Simulation summary

ScAs₃S₆ in R3m was studied in SCAN (remark: doubtful: it includes the strain energy of another functional's geometry), where its formation energy equals -0.62 eV/atom.
Within LDA, CdZn₄O₅ in R3m (remark: doubtful: it includes the strain energy of another functional's geometry) is found to have a formation energy of -1.58 eV/atom.